According to our DFT code (r²SCAN), CdTe grown at 1000 °C with anion share 1, incorporating 40% ZnTe and 10^17.75 lithium atoms per cm³ has a log₁₀ of the free-hole density n_h in cm⁻³ of 19.27, a log10 concentration at the solubility limit (at./cm³) of 21.09 and a dopant supersaturation of -1.04 eV. According to VASP (PBEsol), WS₂ containing 10^15.6 Nb atoms/cm³, grown at 900 °C and anion richness 0 (0 = anion-poor, 1 = anion-rich) has a log₁₀ of the free-hole density n_h in cm⁻³ of 15.58 and a dopant supersaturation of -1.47 eV.